DFT results

Cs2NaMn(CN)6 [P2_1/c] was studied in DFT (r2SCAN), where its elastic stiffness constant C46 equals 0.8 GPa.
Within r2SCAN+rVV10, La6SiAs2Te3 [C2/m] is found to have an elastic stiffness constant C11 of 144 GPa, an elastic stiffness constant C12 of 20.7 GPa, an elastic stiffness constant C13 of 26.7 GPa, an elastic stiffness constant C22 of 110 GPa, an elastic stiffness constant C23 of 60.8 GPa and an elastic stiffness constant C33 of 103 GPa.
Within DFT (r2SCAN), RbNaZn2P2 [P-3m1] is found to have an elastic stiffness constant C11 of 133 GPa, an elastic stiffness constant C12 of 36.2 GPa, an elastic stiffness constant C13 of 12.8 GPa, an elastic stiffness constant C33 of 48.9 GPa, an elastic stiffness constant C44 of 18.8 GPa and an elastic stiffness constant C14 of 5.3 GPa.
Within DFT (r2SCAN), Rb3K2TlF6 [C2/m] is found to have an elastic stiffness constant C46 of -3.8 GPa.
Within r2SCAN+rVV10, NaAuI6 [P-1] is found to have an elastic stiffness constant C44 of 8.0 GPa, an elastic stiffness constant C55 of 7.7 GPa, an elastic stiffness constant C66 of 8.0 GPa, an elastic stiffness constant C14 of 6.7 GPa, an elastic stiffness constant C15 of -0.2 GPa and an elastic stiffness constant C16 of 0.7 GPa.
TiAu4Al [Cmmm] was studied in DFT (r2SCAN), where its elastic stiffness constant C44 equals 45.1 GPa, its elastic stiffness constant C55 equals 16.2 GPa and its elastic stiffness constant C66 equals 66.2 GPa.
Within DFT (r2SCAN), MgPtAu2O4 [P2/m] is found to have an elastic stiffness constant C11 of 187 GPa, an elastic stiffness constant C12 of 79.7 GPa, an elastic stiffness constant C13 of 133 GPa, an elastic stiffness constant C22 of 237 GPa, an elastic stiffness constant C23 of 123 GPa and an elastic stiffness constant C33 of 394 GPa.
Within r2SCAN+U, Tb2Co(SO4)2(TeO3)2 [P-1] is found to have an elastic stiffness constant C44 of 39.5 GPa, an elastic stiffness constant C55 of 40.2 GPa, an elastic stiffness constant C66 of 25.2 GPa, an elastic stiffness constant C14 of 7.6 GPa, an elastic stiffness constant C15 of -12.6 GPa and an elastic stiffness constant C16 of 18.2 GPa.
Within DFT (r2SCAN), magnesium dititanate [P2_1] is found to have an elastic stiffness constant C46 of 5.1 GPa.
SrAu4Bi [F-43m] was studied in DFT (r2SCAN), where its elastic stiffness constant C11 equals 123 GPa, its elastic stiffness constant C12 equals 78.7 GPa and its elastic stiffness constant C44 equals 27.1 GPa.
MgGaAlTeSe3 [P1] was studied in r2SCAN+rVV10, where its elastic stiffness constant C24 equals -4.8 GPa, its elastic stiffness constant C25 equals -1.5 GPa, its elastic stiffness constant C26 equals 0.8 GPa, its elastic stiffness constant C34 equals -3.0 GPa, its elastic stiffness constant C35 equals -3.7 GPa and its elastic stiffness constant C36 equals 0.3 GPa.
C7H5O2Cl [P21] was studied in r2SCAN+rVV10, where its elastic stiffness constant C44 equals 5.2 GPa, its elastic stiffness constant C55 equals 2.5 GPa, its elastic stiffness constant C66 equals 7.1 GPa, its elastic stiffness constant C15 equals 0.3 GPa, its elastic stiffness constant C25 equals 1.4 GPa and its elastic stiffness constant C35 equals -4.3 GPa.
Within DFT (r2SCAN), SrCu2SeS [Cmcm] is found to have an elastic stiffness constant C11 of 117 GPa, an elastic stiffness constant C12 of 39.3 GPa, an elastic stiffness constant C13 of 62.4 GPa, an elastic stiffness constant C22 of 112 GPa, an elastic stiffness constant C23 of 51.9 GPa and an elastic stiffness constant C33 of 90.2 GPa.
Ba2Rh2In [C2/c] was studied in DFT (r2SCAN), where its elastic stiffness constant C46 equals 2.2 GPa.
BaGa2Ge2O8 [P2_1/c] was studied in DFT (r2SCAN), where its elastic stiffness constant C44 equals 34.7 GPa, its elastic stiffness constant C55 equals 23.2 GPa, its elastic stiffness constant C66 equals 34.0 GPa, its elastic stiffness constant C15 equals -1.4 GPa, its elastic stiffness constant C25 equals -0.8 GPa and its elastic stiffness constant C35 equals 2.1 GPa.
Na2Mn2(C2O4)(SO3)2·2H2O [C2/c] was studied in r2SCAN+U+rVV10, where its elastic stiffness constant C44 equals 19.6 GPa, its elastic stiffness constant C55 equals 20.7 GPa, its elastic stiffness constant C66 equals 11.7 GPa, its elastic stiffness constant C15 equals -1.2 GPa, its elastic stiffness constant C25 equals 2.7 GPa and its elastic stiffness constant C35 equals -1.2 GPa.